According to r²SCAN, ScNi2Si2 (space group I4/mmm) has a r2SCAN resistivity of a square wire of width 8 nm at 300 K of 17.8 micro-ohm cm.

At the r²SCAN level, Zr5C3S (space group No. 186) shows a r2SCAN resistivity of a square wire of width 8 nm at 300 K of 46.2 micro-ohm cm.